First-principles data

- β-Si3N4(0001) with 6.0 NH2 and 6.0 NH per nm², band of the symmetric N-C stretch of CH3 bonded to N (one mode per cell) at the reacting site after the step N-H* + Mo(NtBu)2(NMe2)2 → N-Mo(NtBu)2(NMe2)* + HNMe2, 1.5 nm² cell: rev-vdW-DF2 (remark: not checked against measurements; the product may have lower forms) per-cell infrared absorption intensity for light polarized normal to the surface 0.9 km/mol